Computed values

Crystal  Space group  System  Method  ΔE relative to the I4mm configuration [meV per atom]
tetragonal SrPbTi2O6  P4mm  P4mm order with 67% unlike pairs  MACE-MPA-0 (machine-learned potential)  5.404